Calculated properties

an As dangling bond (backed by two Ga and one As) near the interface of Al2O3 on As-terminated GaAs(001), 1.6 Å into the GaAs from interface 2, the lower As-terminated (001) face of GaAs against Al2O3, total charge 0, reaction: As-H + H′2 → As-H′ + HH′ / HSE06 (remark: one path at one site in one model; an end point may not be fully relaxed; the path dips below its start; not checked against measurements) / initial-state energy E_IS referenced to the isolated neutral passivated dangling bond and H2(g) 0.29 eV
a free-standing (0001) film of 6 cation layers cut from wurtzite (P63mc) AlN, 2×2 cell, with 1 × (NH2⁻ added on the positive face and H⁺ added on the negative face) per 33 Å² cell / r²SCAN+rVV10 (remark: not checked against measurements; without spin, though a triplet is lower in r2SCAN+rVV10; it may have no barrier to the lower form; only metastable) / effective CN in cation plane 1, counted from the surface toward which the polarization points 3.5 / effective CN in cation plane 2, counted from the surface toward which the polarization points 3.9 / effective CN in cation plane 3, counted from the surface toward which the polarization points 3.8 / effective CN in cation plane 4, counted from the surface toward which the polarization points 3.9 / effective CN in cation plane 5, counted from the surface toward which the polarization points 3.9 / effective CN in cation plane 6, counted from the surface toward which the polarization points 3.8
threefold-coordinated (sp²) amorphous BN, reaction B-N + HCl → B-Cl + H-N of one molecule with one B-N bond, at one 1.46 Å bond picked as typical, with the attacked B bonded to 3 N, and the leaving N to 3 B at angles of 121° and 129° to the bond / PBE0-D3(BJ) on r²SCAN+rVV10 geometries (remark: the glass is a bond-switching model; the molecule splits at another bond first) / calculated cell bandgap at the Γ point after the reaction 4.26 eV
clean (111) surface of iridium, band of the antisymmetric C-H stretch of CH3 bonded to Ir (2 modes per cell) at the reacting site after the step Pt(MeCp)Me3 → Pt(MeCp)Me2* + Me*, 1.0 nm² cell / PBEsol (remark: not checked against measurements; other bonds also changed, which the equation doesn't show; the product may have lower forms) / per-cell infrared absorption intensity for light polarized normal to the surface 0.1 km/mol
monoclinic HfO2 in P21/c, no. 14, In dopant on a Hf site neighboring a Sn dopant on a Hf site (InHf–SnHf), charge 0, spin 1/2, about C1 symmetry, nucleus: Sn with 7 O at 2.03 to 2.44 Å, part of the defect, 5.22 Å from the atom with the most spin / HSE06 (remark: a lower, rearranged state exists; the isotropic part lacks core polarization) / smallest-magnitude principal value of the ¹¹⁹Sn hyperfine tensor 2.19 MHz / intermediate-magnitude principal component of the tin-119 hyperfine interaction 2.70 MHz / largest-magnitude ¹¹⁹Sn A-tensor principal component 2.76 MHz
atomic N on the Mo/Si-terminated tetragonal MoSi2(110) surface, 1.9 N atoms/nm², most stable site / BEEF-vdW on rescaled rev-vdW-DF2 geometries (remark: the same calculation in rev-vdW-DF2 missed its lab check on pure metals) / E_ad of N with μ_N = E(NH3) − (3/2) E(H2) (gas-phase molecules, negative if exothermic) -0.35 eV
Si3H8 on NiSi(111) with mixed Ni/Si termination and a dmap precoverage of 1.9 per nm², 1.54 nm² cell, dmap: 1-dimethylamino-2-propoxide / rev-vdW-DF2 (remark: this method missed its lab check on clean surfaces; an adsorbed state may be short-lived; it may split as it lands; the layer has a lower arrangement that the search missed) / ΔE_ads (negative for stable adsorption) -0.62 eV
amorphous In-Ga oxide (In:Ga = 1:5), Ga atom (neighbours O at 1.85, 1.85 and 1.95 Å; H at 1.54 Å; nearest metal In at 2.95 Å; 1.54 Å from the defect) at an O vacancy holding one H (charge -1; as H on metal; the missing O was bonded to 1 In and 2 Ga; nearest metals In at 1.8 Å, Ga at 2.0 Å, Ga at 2.2 Å, Ga at 3.3 Å and Ga at 3.5 Å) / HSE06 on r²SCAN geometries (remark: such values missed their lab check; a learned potential made the glass; metals trap two of the electrons, and in HSE06 such forms are almost never as stable as charge +1) / quadrupole interaction constant C_Q of the ⁷¹Ga nucleus -28.0 MHz / electric-field-gradient (EFG) asymmetry η 0.60
a single Cr adatom at an A step (with a square microfacet) of Ni(111) / r²SCAN+rVV10 (remark: this method missed its lab check on metal adatoms) / adsorption energy of the adatom attached to the step from the lower terrace, free-atom reference (negative = bound) -3.476 eV
gas-phase dissociative ionization e⁻ + ZnH(NMe2) → ZnH + NMe2⁺ (rearranged) + 2 e⁻ / CCSD(T)//ωB97X-D3(BJ) (remark: not checked against measurements) / thermochemical reaction threshold ΔE(0 K) 8.94 eV
Rh(MeCp)(chd) adsorbed on Rh(211) precovered with 7.9 NH per nm², 1.78 nm² cell, chd: 1,3-cyclohexadiene / rev-vdW-DF2 (remark: this method missed its lab check on clean surfaces) / ΔE_ads (negative for stable adsorption) -1.00 eV
the reaction Ni(CH2CHCH2)* → Ni* + CH2CHCH2* on Al-terminated Ni2Al3(10-11) / rev-vdW-DF2 (remark: this method puts whole depositions too far uphill) / reaction energy with each species adsorbed separately 0.06 eV
O-site C near the a-HfO2/a-InGaZn4O7 interface, 0.2 Å into the amorphous HfO2 from interface 1 / TASK (remark: one site in one model; a metastable level in HSE06; includes a wider rearrangement of the stack; an unsure charge correction; its depth differs with its charge; the same calculation in HSE06 missed its lab check) / thermodynamic charge-state transition energy (+5/+4) measured from the valence band top of amorphous InGaZn4O7 0.43 eV
amorphous indium gallium magnesium oxide (In:Ga:Mg = 1:1:1 in atomic ratio) with interstitial hydrogen, mean over sites / HSE06 (relaxed in HSE06) (remark: a learned potential made the glass; not checked against measurements; only 9 of 18 sites gave a value; a larger cell would probably lower r2SCAN's barrier at some sites) / lowest E_b, metal-bound H → OH, single hop, charge -1 1.16 eV
HCl* → Cl* + H* on Al/Ru-terminated RuAl(110) / optB88-vdW//rev-vdW-DF2 (remark: not checked against measurements) / reaction energy with each species adsorbed separately -1.62 eV
zircon-type HfSiO4, P dopant on a Si site neighboring an Y dopant on a Hf site (PSi–YHf), charge 0, atom: O with 1 P at 1.53 Å, 1 Hf at 2.21 Å and 1 Y at 2.43 Å, 1.5 Å from the defect / PBEsol ΔSCF on r²SCAN geometries (remark: such values missed their lab check) / O 1s core-level shift relative to the perfect crystal 0.86 eV
H-terminated Si(110) (one H per surface Si atom), etch step (*Si)(*SiH)2Si• + NF3(g) → (*Si)(*SiH)2SiF + NF2(g) (the dangling bond taking F from NF3), 1.25 nm² cell / HSE06-D3(BJ)//r²SCAN+rVV10 with a ωB97M-V cluster correction (remark: r2SCAN+rVV10 missed its lab check on barriers; semilocal DFT tends to lower or remove radicals' barriers) / ΔE‡ relative to the adsorbed reactants 0.31 eV / transition-state energy relative to the separated reactants 0.22 eV / activation energy of the reverse reaction starting from the adsorbed products 3.63 eV / overall E_a (max. rise from any state to a later one, incl. desorption) 0.31 eV
germanium (100)-(2×1) with a single hydrogen on each dimer atom, after 0.8 H per nm² are replaced by fluorine, removal of one surface atom as GeF(g), 1.28 nm² cell / rev-vdW-DF2//r²SCAN+rVV10 (remark: not checked against measurements; an upper bound) / removal energy of the most easily removed site found, with surface species providing any ligands 4.28 eV
hexagonal MoP in P-6m2, no. 187, Ag diffusion via vacancies, on P's site, paired with a vacancy of P / r2SCAN / Q_B(Ag, TS) from Bader charge analysis -0.45 e / μ(Ag) at the transition state 0 Bohr magnetons / saddle-point relaxation volume 3.8 Å3 / shortest Ag–Mo separation in the transition-state geometry 2.59 Å / shortest Ag–P separation in the transition-state geometry 3.12 Å
CH3NC(CH2)N adsorbate on NiAl(100), Al-terminated / rev-vdW-DF2 / minimum adsorbate–surface C–Al distance 2.11 Å / minimum adsorbate–surface N–Al distance 1.92 Å / C–C bond distance in the adsorbate 1.46 Å / longest carbon-nitrogen bond length in the adsorbate 1.47 Å
COOH on I-precovered Mo(321) (5.4 I/nm²), 1.11 nm² cell / rev-vdW-DF2 (remark: this method missed its lab check on clean surfaces) / formation energy relative to H2O(g), CH4(g) and H2(g) 1.39 eV / adsorption energy difference from the bare surface (positive if weaker) 1.02 eV
α-cristobalite SiO2(101) surface with 4.9 single silanol groups per nm², band of the Zr-O stretch of OH bonded to Zr (the higher in wavenumber of 2 such; one mode per cell) at the reacting site before the step Zr-O-H* + Hf(NMe2)4 → Zr-O-Hf(NMe2)3* + HNMe2 (earlier: ZrCl4 binds at O-H and loses Cl as HCl, then H2O replaces the grafted group's Cl with OH, releasing HCl (three times)), 1.6 nm² cell / PBEsol (remark: such values missed their lab check in r2SCAN+rVV10; less sure, as it couples to atoms that were held) / harmonic normal-mode frequency 703 cm^-1
underdense amorphous InGaZnO4 of density 5.24 g/cm³, O atom (bonded to 1 In, 1 Ga and 1 Zn; 2.90 Å from the defect) at an O vacancy with one H 2.8 Å away (charge -1; as H on metal; the missing O was bonded to 2 Ga and 2 Zn; the metals nearest to the vacant site are Ga at 1.5 Å, Ga at 1.6 Å, Zn at 2.5 Å, Zn at 2.8 Å and Ga at 3.6 Å) / r2SCAN (remark: such values missed their lab check; a learned potential made the glass; metals trap two of the electrons, and in HSE06 such forms are almost never as stable as charge +1) / ¹⁷O QCC (C_Q) 4.00 MHz / electric-field-gradient (EFG) asymmetry η 0.26
SiH3Cl adsorbed on the Br-precovered Si-terminated C54-TiSi2(111) surface (8.8 Br/nm²), 1.36 nm² cell / optB88-vdW//rev-vdW-DF2 (remark: the same calculation in rev-vdW-DF2 missed its lab check on clean surfaces; the surface itself rearranges; the layer rearranges into a lower form than its reference; the search may have missed a lower arrangement of the layer; may include a further rebuilding of the surface; the layer is metastable) / ΔE_ads (negative for stable adsorption) -0.41 eV